DFT results

Crystal  Space group  System  Theory  Result
monoclinic TiMoS2Se2  #6  on the lattice of WMoS2Se2  LDA  average DOS within approximately ±0.2 eV of the Fermi level 0.659 states/eV per atom
orthorhombic Ga4NPAs2  #25  -  LDA  average DOS within approximately ±0.2 eV of the Fermi level 0.201 states/eV per atom
ZnGeAs2  R3m  -  GGA-PBEsol  average DOS within approximately ±0.2 eV of the Fermi level 0.170 states/eV per atom; avg. Fermi velocity v_F 4.215 10⁵ m/s
trigonal In2GaSb3  #164  -  GGA-PBEsol  average DOS within approximately ±0.2 eV of the Fermi level 0.585 states/eV per atom